First-principles data

Within r²SCAN, UAl2O6 [C2/m] is found to have an Al 3p electron count per atom (filled states) of 0.6, an occupied Al 3p band center relative to the valence band maximum of -3.70 eV, a U 6d electron count per atom (filled states) of 1.6, an occupied U 6d band center relative to the valence band maximum of -3.78 eV, a U 5f electron count per atom (filled states) of 2.4 and an occupied U 5f band center relative to the valence band maximum of -2.05 eV.

Within r²SCAN, PbK4O4 [P-1] is found to have an O 2p electron count per atom (filled states) of 5.1 and an occupied O 2p band center relative to the valence band maximum of -0.61 eV.

Within r²SCAN, Sr3Ba2Ge4 [P2_1/c] is found to have a Ba 5p electron count per atom (filled states) of 6.0, a normalized first moment of the occupied Ba 5p projected density of states about EF of -13.73 eV, a Ge 4s electron count per atom (filled states) of 1.6, a normalized first moment of the occupied Ge 4s projected density of states about EF of -7.60 eV, a Ge 4p electron count per atom (filled states) of 3.8 and a normalized first moment of the occupied Ge 4p projected density of states about EF of -1.36 eV.

Within r²SCAN, Ni2TaAl [P63/mmc] is found to have a Ni 3d electron count per atom (filled states) of 8.8, a normalized first moment of the occupied Ni 3d projected density of states about EF of -2.66 eV, a Ta 5d electron count per atom (filled states) of 4.0, a normalized first moment of the occupied Ta 5d projected density of states about EF of -2.96 eV, an Al 3p electron count per atom (filled states) of 2.6 and a normalized first moment of the occupied Al 3p projected density of states about EF of -3.63 eV.

Within r2SCAN+U, alluaudite-type Na2MnFe2P3O12 is found to have an O 2p electron count per atom (filled states) of 5.1 and an occupied O 2p band center relative to the valence band maximum of -4.58 eV.

Within r²SCAN, Ti3InCN [P-3m1] is found to have a C 2p electron count per atom (filled states) of 3.4, a normalized first moment of the occupied C 2p projected density of states about EF of -3.45 eV, a N 2p electron count per atom (filled states) of 4.2 and a normalized first moment of the occupied N 2p projected density of states about EF of -5.69 eV.

GaZnNi2 [P4/mmm] was studied in r²SCAN, where its Ni 3d electron count per atom (filled states) equals 9.0, its normalized first moment of the occupied Ni 3d projected density of states about EF equals -2.08 eV, its Zn 3d electron count per atom (filled states) equals 9.9, its normalized first moment of the occupied Zn 3d projected density of states about EF equals -7.69 eV, its Ga 4s electron count per atom (filled states) equals 1.3 and its normalized first moment of the occupied Ga 4s projected density of states about EF equals -7.71 eV.

Within r²SCAN, ZrCuLuS4 [Imma] is found to have a Lu 5d electron count per atom (filled states) of 1.9, a Lu 4f electron count per atom (filled states) of 14, an occupied Lu 4f band center relative to the valence band maximum of -4.44 eV, a Cu 3d electron count per atom (filled states) of 9.7, an occupied Cu 3d band center relative to the valence band maximum of -1.51 eV and a Zr 4d electron count per atom (filled states) of 2.6.

NbP [P-6m2] was studied in r²SCAN, where its Nb 4d electron count per atom (filled states) equals 4.3, its normalized first moment of the occupied Nb 4d projected density of states about EF equals -2.60 eV, its P 3p electron count per atom (filled states) equals 3.5 and its normalized first moment of the occupied P 3p projected density of states about EF equals -3.64 eV.

PaRb3O4 [Cmmm] was studied in r²SCAN, where its Rb 4p electron count per atom (filled states) equals 5.9, its occupied Rb 4p band center relative to the valence band maximum equals -10.37 eV, its Pa 6d electron count per atom (filled states) equals 1.7, its occupied Pa 6d band center relative to the valence band maximum equals -2.49 eV, its Pa 5f electron count per atom (filled states) equals 1.5 and its occupied Pa 5f band center relative to the valence band maximum equals -1.34 eV.

Within r²SCAN, Mg5Ir2AgIn2 [P4/mbm] is found to have an Ir 5d electron count per atom (filled states) of 8.6, a normalized first moment of the occupied Ir 5d projected density of states about EF of -2.56 eV, an Ag 4d electron count per atom (filled states) of 9.9, a normalized first moment of the occupied Ag 4d projected density of states about EF of -5.22 eV, an In 5s electron count per atom (filled states) of 1.5 and a normalized first moment of the occupied In 5s projected density of states about EF of -6.06 eV.

HfGa4Al [P21/m] was studied in r²SCAN, where its Hf 5d electron count per atom (filled states) equals 3.4, its normalized first moment of the occupied Hf 5d projected density of states about EF equals -2.52 eV, its Ga 4s electron count per atom (filled states) equals 1.1, its normalized first moment of the occupied Ga 4s projected density of states about EF equals -6.23 eV, its Ga 4p electron count per atom (filled states) equals 2.0 and its normalized first moment of the occupied Ga 4p projected density of states about EF equals -4.13 eV.

Within r2SCAN+rVV10, Pb3O2(SO3) [Cmc21] is found to have an O 2p electron count per atom (filled states) of 4.9 and an occupied O 2p band center relative to the valence band maximum of -3.21 eV.

Within r2SCAN+U, MoLaSr2O6 [P2_1/c] is found to have an O 2p electron count per atom (filled states) of 5.0 and an occupied O 2p band center relative to the valence band maximum of -3.21 eV.

In2Mn3Sb3O14 [C2/m] was studied in r2SCAN+U, where its Sb 5s electron count per atom (filled states) equals 0.6, its occupied Sb 5s band center relative to the valence band maximum equals -9.56 eV, its Sb 5p electron count per atom (filled states) equals 1.0, its occupied Sb 5p band center relative to the valence band maximum equals -6.21 eV, its O 2p electron count per atom (filled states) equals 5.1 and its occupied O 2p band center relative to the valence band maximum equals -3.84 eV.

Within r2SCAN+U+rVV10, Mn3Sb2O4Br4 [Cmce] is found to have a Mn 3d electron count per atom (filled states) of 5.2, an occupied Mn 3d band center relative to the valence band maximum of -3.29 eV, a Sb 5s electron count per atom (filled states) of 1.6, an occupied Sb 5s band center relative to the valence band maximum of -7.03 eV, a Sb 5p electron count per atom (filled states) of 1.5 and an occupied Sb 5p band center relative to the valence band maximum of -4.31 eV.